First-principles data

| compound | space group | method | minimum Hg–Te interatomic distance [Å] | minimum Sm–Te interatomic distance [Å] | minimum Cs–Te interatomic distance [Å] |
|---|---|---|---|---|---|
| CsSmHgTe<sub>3</sub> | Cmcm, orthorhombic | r²SCAN+rVV10 | 2.79 | 3.16 | 3.82 |